Q: What does DFT-r2SCAN give for In_{Ga} in GaRu (P4/mmm, no. 123) (-1.5% equibiaxial strain parallel to (001), In doping level 25%)?
A: The density of electronic states g(E) within roughly 0.4 eV on either side of the Fermi level is 0.844 states/eV per atom.

Task: estimate the DFT (LDA) result for neutral v_{Gd} in InCu4Gd (F-43m, no. 216) (periodic cell with 24 atoms) (remark: doubtful).
Answer: M_tot per cell 21.26 μB and largest local magnetic moment (spin contribution) 6.925 μB

Q: What does DFT-PBEsol give for BiIn2Ni2(11-20) surface (P3m1, no. 156) (6.6 Å thin film)?
A: The average distance from each atom to its closest neighbor is 2.621 Å, the film thickness (nucleus to nucleus) is 4.905 Å and the minimum nearest-neighbour distance is 2.507 Å.

Task: estimate the DFT-PBEsol result for TaRhNiZn (I-4m2).
Answer: V/N 13.5 Å³ per atom